{"compound": "PbHfO3", "space_group": "Pbam", "method": "PBE+D3", "isotropic modulus of rigidity [GPa]": 74.9, "isotropic Young's modulus [GPa]": 188, "orientation-averaged Poisson's ratio": 0.257, "C11 [GPa]": 200, "C12 [GPa]": 86.5, "C13 [GPa]": 59.0}